Relaxed structures from a DFT study of the reaction Si3H8* + Cl* → SiH3SiH2SiH2* + HCl* on Si-terminated NbSi2(10-12) precovered with 9.1 Cl per nm²

They can include metastable forms and reference structures, such as a clean host or a free molecule. Learned potentials proposed many of the starting structures, and made any amorphous part.

A slab (Cl14Nb27Si60), relaxed in rev-vdW-DF2 with the first 45 atoms held:
101
Lattice="14.3393 0 0 -4.658 10.7008 0 0 0 27.5" pbc="T T F"
Si 10.837 1.617 6
Si 6.56 2.243 6.037
Si -0.275 5.184 6
Si 9.787 5.81 6.037
Si 2.952 8.751 6
Si -1.325 9.377 6.037
Si 13.782 0.504 6.487
Si 2.67 4.071 6.487
Si 5.897 7.638 6.487
Nb 8.364 0.541 6.881
Si 4.105 1.081 6.863
Nb 11.592 4.108 6.881
Si 7.332 4.648 6.863
Nb 0.479 7.674 6.881
Si 10.559 8.215 6.863
Nb 0.284 2.986 7.313
Nb 3.511 6.553 7.313
Nb 6.738 10.12 7.313
Nb 1.702 0.082 7.744
Nb 4.929 3.648 7.744
Nb 8.156 7.215 7.744
Si 9.119 3.031 7.763
Si -1.993 6.598 7.763
Si 1.234 10.165 7.763
Si 12.238 1.901 8.138
Si 1.126 5.468 8.138
Si 4.353 9.035 8.138
Si 6.803 2.023 8.588
Si 2.526 2.649 8.626
Si 10.03 5.59 8.588
Si 5.753 6.216 8.626
Si -1.082 9.157 8.588
Si 8.981 9.783 8.626
Si 9.748 0.911 9.076
Si -1.364 4.478 9.076
Si 1.863 8.045 9.076
Nb 4.331 0.947 9.47
Si 0.071 1.487 9.451
Nb 7.558 4.514 9.47
Si 3.298 5.054 9.451
Nb 10.785 8.081 9.47
Si 6.525 8.621 9.451
Nb 10.589 3.393 9.901
Nb -0.523 6.96 9.901
Nb 2.704 10.526 9.901
Nb 12.007 0.497 10.291
Si 5.063 3.45 10.327
Nb 0.883 4.077 10.3
Si 8.338 7.007 10.324
Nb 4.123 7.593 10.277
Si -2.799 10.605 10.33
Si 8.223 2.283 10.683
Si 11.419 5.836 10.728
Si 0.306 9.422 10.69
Si 12.86 3.109 11.238
Si 5.985 5.99 11.229
Si 1.714 6.652 11.225
Si 4.971 10.21 11.212
Si 2.632 2.493 11.314
Si 9.203 9.562 11.272
Si 5.724 1.347 11.699
Si -2.136 8.505 11.656
Si 8.971 4.908 11.758
Nb 0.259 1.365 12.008
Nb 3.556 5.021 11.982
Si -0.782 5.446 12.031
Nb 6.785 8.496 12.013
Si 10.459 1.865 12.068
Si 2.478 9.009 12.086
Nb 3.346 0.235 12.397
Nb 6.597 3.75 12.391
Nb 9.857 7.326 12.432
Si 12.294 0.244 12.814
Nb 7.974 0.812 12.829
Si 4.452 8.03 12.831
Nb 0.047 7.973 12.882
Nb 11.218 4.348 12.985
Si 4.23 2.792 13.092
Si 1.27 4.968 13.18
Si 7.532 6.372 13.238
Si -3.698 9.898 13.285
Si 8.861 3.075 13.395
Si 0.977 10.29 13.436
Si -2.239 6.876 13.617
Si 12.596 2.278 13.934
Si 0.697 2.916 14.064
Cl 4.018 6.39 14.153
Si 6.342 9.283 14.303
Cl 3.433 1.516 14.719
Cl 6.667 4.963 14.726
Cl 1.057 6.571 14.815
Cl 9.466 0.01 14.863
Cl 9.134 7.013 14.874
Cl -1.453 8.456 15.022
Cl 6.512 0.624 15.111
Cl 9.725 3.768 15.191
Cl -2.013 5.363 15.204
Cl -4.241 10.089 15.32
Cl 12.282 1.7 15.954
Cl 0.936 3.075 16.13
Cl 6.734 8.719 16.243
